Calculated properties

Task: estimate the HSEsol result for intermetallic V5Cr in Cmmm, orthorhombic (remark: doubtful: it relaxed to a cell whose proportions differ from the given one's by over 8%).
Answer: mean density of states in a window of roughly ±0.4 eV centred on EF 0.754 states/eV per atom

Q: What does LDA give for scandium zirconium nitride (ScZr2N3) in C2/m, monoclinic?
A: The mean density of states in a window of roughly ±0.4 eV centred on EF is 0.281 states/eV per atom.

Task: estimate the HSE06 result for intermetallic Sc3YAl8 in P3m1, trigonal.
Answer: mean density of states in a window of roughly ±0.4 eV centred on EF 0.467 states/eV per atom

Q: What does HSE06 give for PtSiGe in Pmn21, orthorhombic?
A: The mean density of states in a window of roughly ±0.4 eV centred on EF is 0.264 states/eV per atom, the shear modulus (VRH average) is 72.04 GPa, the Hill-averaged Young's modulus is 185.9 GPa, the maximum zone-centre phonon frequency ω_max of the modelled cell is 402.2 cm^-1, the excess enthalpy over a mechanical mixture of Pnnm PtGe2 and Pnnm PtSi2 is -2.967 meV per atom and the ν (Hill average) is 0.290.

Q: What does r2SCAN give for intermetallic CrCu4 in C2/m, monoclinic?
A: The mean density of states in a window of roughly ±0.4 eV centred on EF is 0.623 states/eV per atom and the maximum zone-centre phonon frequency ω_max of the modelled cell is 278.4 cm^-1.

Task: estimate the PBEsol result for strontium palladium germanide (SrPdGe3) in Fmm2, orthorhombic.
Answer: mean density of states in a window of roughly ±0.4 eV centred on EF 0.331 states/eV per atom

Task: estimate the optB86b-vdW result for niobium hafnium carbide (NbHf5C6) in P-3m1, trigonal.
Answer: mean density of states in a window of roughly ±0.4 eV centred on EF 0.210 states/eV per atom

Task: estimate the r2SCAN result for palladium platinum germanide (Pd3PtGe4) in Pm, monoclinic.
Answer: mean density of states in a window of roughly ±0.4 eV centred on EF 0.266 states/eV per atom, maximum zone-centre phonon frequency ω_max of the modelled cell 240.0 cm^-1 and excess enthalpy over a mechanical mixture of Pnma PtGe and Pnma PdGe -9.281 meV per atom

Task: estimate the r²SCAN+rVV10 result for θ-TaN in P-6m2, hexagonal.
Answer: mean density of states in a window of roughly ±0.4 eV centred on EF 0.039 states/eV per atom

Q: What does TM give for tantalum niobium silicide (Ta2NbSi) in Ama2, orthorhombic?
A: The mean density of states in a window of roughly ±0.4 eV centred on EF is 0.962 states/eV per atom.

Task: estimate the PBEsol result for SnMoVTiS8 in P2/m, monoclinic.
Answer: mean density of states in a window of roughly ±0.4 eV centred on EF 0.557 states/eV per atom, spin polarization around the Fermi energy 34.25 % and highest spin moment of any atom 1.070 μB

Task: estimate the HISS result for manganese indium carbide (Mn3InC) in Pm-3m, cubic.
Answer: mean density of states in a window of roughly ±0.4 eV centred on EF 0.129 states/eV per atom, spin polarization around the Fermi energy 61.97 % and highest spin moment of any atom 4.008 μB

Q: What does HLE17 give for hafnium ruthenium titanium oxide (HfRu2TiO8) in Cmm2, orthorhombic?
A: The mean density of states in a window of roughly ±0.4 eV centred on EF is 0.500 states/eV per atom.

Q: What does r²SCAN+D4+SOC give for intermetallic La6Al3Zn2Cd in Cmmm, orthorhombic?
A: The mean density of states in a window of roughly ±0.4 eV centred on EF is 0.742 states/eV per atom and the excess enthalpy over a mechanical mixture of P4/mmm La2AlCd and P4/mmm La2AlZn is 6.712 meV per atom.

Task: estimate the PBEsol result for intermetallic Zr2Co in I4/mcm, tetragonal.
Answer: mean density of states in a window of roughly ±0.4 eV centred on EF 1.185 states/eV per atom and maximum zone-centre phonon frequency ω_max of the modelled cell 206.2 cm^-1

Q: What does AM05 give for intermetallic La8AgAuAl2 in I4/mmm, tetragonal?
A: The mean density of states in a window of roughly ±0.4 eV centred on EF is 1.075 states/eV per atom.

Q: What does PBEsol give for CSn3 in P3m1, trigonal?
A: The mean density of states in a window of roughly ±0.4 eV centred on EF is 0.344 states/eV per atom.

Task: estimate the r2SCAN result for zirconium tin selenide (ZrSn3Se8) in P2/m, monoclinic (at the lattice parameters of VSn3Se8).
Answer: mean density of states in a window of roughly ±0.4 eV centred on EF 0.203 states/eV per atom

Task: estimate the PBEsol result for Y4Te5Se3 in Fmm2, orthorhombic.
Answer: mean density of states in a window of roughly ±0.4 eV centred on EF 0.185 states/eV per atom, shear modulus (VRH average) 34.13 GPa, Hill-averaged Young's modulus 88.28 GPa, maximum zone-centre phonon frequency ω_max of the modelled cell 186.0 cm^-1, ν (Hill average) 0.293 and polycrystalline longitudinal elastic wave velocity vl 4.197 km/s

Q: What does PBEsol give for magnetite (Fe3O4) (at 20 GPa)?
A: The mean density of states in a window of roughly ±0.4 eV centred on EF is 0.810 states/eV per atom and the spin polarization around the Fermi energy is -87.76 %.

Task: estimate the SCAN+rVV10 result for B2 CuPd.
Answer: mean density of states in a window of roughly ±0.4 eV centred on EF 1.054 states/eV per atom

Q: What does r2SCAN give for LaY3C8 in Immm?
A: The mean density of states in a window of roughly ±0.4 eV centred on EF is 0.277 states/eV per atom, the maximum zone-centre phonon frequency ω_max of the modelled cell is 1703 cm^-1 and the excess enthalpy over a mechanical mixture of I4/mmm YC2 and I4/mmm LaC2 is 30.46 meV per atom.

Task: estimate the rVV10 result for intermetallic MgLaY in I4mm, tetragonal (strained +2.25% in shear between [110] and [001]).
Answer: mean density of states in a window of roughly ±0.4 eV centred on EF 1.243 states/eV per atom

Task: estimate the optPBE-vdW result for Sn7Ge3PbSi in P3m1, trigonal.
Answer: mean density of states in a window of roughly ±0.4 eV centred on EF 0.135 states/eV per atom

Task: estimate the HSE06 result for ReOs in Pmma.
Answer: mean density of states in a window of roughly ±0.4 eV centred on EF 0.523 states/eV per atom

Task: estimate the r²SCAN+D3(BJ) result for NbSe2 in P63/mmc.
Answer: mean density of states in a window of roughly ±0.4 eV centred on EF 0.605 states/eV per atom

Q: What does rev-vdW-DF2 give for intermetallic Ni5AuSn6 in R-3, rhombohedral?
A: The mean density of states in a window of roughly ±0.4 eV centred on EF is 0.501 states/eV per atom.

Q: What does HSEsol give for Bi2Ti4Sb5As in Amm2, orthorhombic ((010) in-plane biaxial strain of -2.4%)?
A: The mean density of states in a window of roughly ±0.4 eV centred on EF is 0.257 states/eV per atom, the strain-induced change in total energy is 17.04 meV per atom and the mean in-plane normal stress in the tension-positive convention is -5.743 GPa.

Q: What does r²SCAN+SOC give for intermetallic YAuAgAl in Imm2, orthorhombic?
A: The mean density of states in a window of roughly ±0.4 eV centred on EF is 0.361 states/eV per atom.

Task: estimate the HISS result for intermetallic Mg2CoCu3 in R-3m, rhombohedral.
Answer: mean density of states in a window of roughly ±0.4 eV centred on EF 0.406 states/eV per atom and maximum zone-centre phonon frequency ω_max of the modelled cell 312.6 cm^-1

Q: What does PBEsol give for Ag6TeS6 in R-3m, rhombohedral?
A: The mean density of states in a window of roughly ±0.4 eV centred on EF is 0.379 states/eV per atom, the shear modulus (VRH average) is 14.02 GPa, the Hill-averaged Young's modulus is 39.48 GPa, the ν (Hill average) is 0.408, the polycrystalline longitudinal elastic wave velocity vl is 3.842 km/s and the aggregate shear-wave velocity VS is 1.515 km/s.

Task: estimate the optB86b-vdW result for lutetium bismuth oxide (LuBiO2) in R-3m, rhombohedral.
Answer: mean density of states in a window of roughly ±0.4 eV centred on EF 0.169 states/eV per atom